First-principles data

[TASK] wurtzite CdS in P63mc, at 6 GPa: me* = 0.22 m₀; vs measured: CdS (P63mc) at ambient pressure: electron mass 0.2 m_e (0 K)